First-principles data

tetragonal SiC$_{3}$ (space group P$\bar{4}$m2), (001) biaxial strain, ε = +1.5% | DFT (PBEsol) | energy relative to the unstrained cell: 6.367 meV/atom | mean in-plane stress, positive in tension: 8.808 GPa
monoclinic LuNbO$_{4}$ (space group P2/c), (001) biaxial strain, ε = +1.5% | DFT (r2SCAN) | energy relative to the unstrained cell: 4.069 meV/atom | mean in-plane stress, positive in tension: 3.983 GPa